r2SCAN+rVV10 with HSE06 band edges gives strontium metasilicate (10-1)/cubic zirconia(111) a VBO (SrSiO3 − ZrO2) of -1.23 eV and a CBO (SrSiO3 − ZrO2) of 0.234 eV. r2SCAN+rVV10 with HSE06 band edges predicts that copper indium sulfide (110)/cubic lanthanum aluminate (110) has a VBO (CuInS2 − LaAlO3) of 2.31 eV and a CBO (CuInS2 − LaAlO3) of -1.37 eV. r2SCAN+rVV10 with HSE06 band edges gives InGaAs2(100) [zincblende (110)]/CaMg2Bi2(0001) a VBO (InGaAs2 − CaMg2Bi2) of -0.732 eV and a CBO (InGaAs2 − CaMg2Bi2) of -0.743 eV. r2SCAN+rVV10 with HSE06 band edges predicts that InGaAs2(001) [zincblende (100)]/tellurium(10-10) has a VBO (InGaAs2 − Te) of -0.230 eV and a CBO (InGaAs2 − Te) of -0.0829 eV.